Simulation summary

According to PBEsol ΔSCF on r2SCAN+rVV10 geometries, a surface Hf atom (bonded to 5 O and F, and to N of the adsorbate; 3.3 Å below the adsorbate-free surface's top heavy atom) beside intact adsorbed HfCp(NMe2)3 on amorphous HfO2 with 6.7 F per nm² (coverage 0.84 per nm²) (remark: its lab check passed, but had no case like this; one small patch, and a learned potential made the glass; the surface is metastable, as it has a lower form; less sure for a transition metal in a compound) has a hafnium 4f7/2 core-electron binding energy shift (ΔCEBE) from the same level in the substrate of 0.31 eV.